Calculations on a V$_\text{Ca}$[0] center in ordered CaPt$_2$Ga$_{1.5}$Al$_{0.5}$ in P-4m2, no. 115 (30-atom supercell) with r2SCAN yield a mean outward relaxation of the nearest neighbours around the defect of -0.015 Å and a greatest distance moved by any host atom of 0.099 Å.
With r2SCAN, we obtain for a neutral O vacancy (next to 3 Li and 3 Ta) in Li3TaO4 in I-43m (32-atom cell) a mean outward relaxation of the nearest neighbours around the defect of 0.029 Å and a greatest distance moved by any host atom of 0.092 Å.
With r²SCAN+D3(BJ), we obtain for a V$_\text{Se}$[0] center (2-fold site) in InGaSe$_3$ in C2/m, no. 12 (30-atom supercell) a mean outward relaxation of the nearest neighbours around the defect of -0.355 Å and a greatest distance moved by any host atom of 0.415 Å.
With r2SCAN, we obtain for an Ag$_\text{Pt}$[0] center (next to 12 Pt) in Pt$_7$Ag in Fm-3m, no. 225 (32-atom supercell) a mean outward relaxation of the nearest neighbours around the defect of 0.013 Å and a greatest distance moved by any host atom of 0.013 Å.
With r2SCAN, we obtain for a V$_\text{Zr}$[0] center in Sc$_2$ZrCoCu$_2$Al$_3$ in Amm2, no. 38 (36-atom supercell) a mean outward relaxation of the nearest neighbours around the defect of 0.000 Å and a greatest distance moved by any host atom of 0.077 Å.
Calculations on an Au$_\text{Ge}$[0] center (site 1 of 3) in Ca$_2$AuCu$_3$Ge$_4$ in P-4m2, no. 115 (30-atom supercell) with r2SCAN yield a mean outward relaxation of the nearest neighbours around the defect of 0.116 Å and a greatest distance moved by any host atom of 0.124 Å.
Calculations on a Zn$_\text{Cd}$[0] center (site 1 of 2) in MgCd$_2$Zn$_3$O$_6$ in Pm, no. 6 (24-atom supercell) with r2SCAN yield a mean outward relaxation of the nearest neighbours around the defect of -0.165 Å and a greatest distance moved by any host atom of 0.219 Å.
Calculations on a V$_\text{Ag}$[0] center (site 2 of 4) in Ag$_6$InSb in Pmm2, no. 25 (32-atom supercell) with r2SCAN yield a mean outward relaxation of the nearest neighbours around the defect of -0.035 Å and a greatest distance moved by any host atom of 0.103 Å.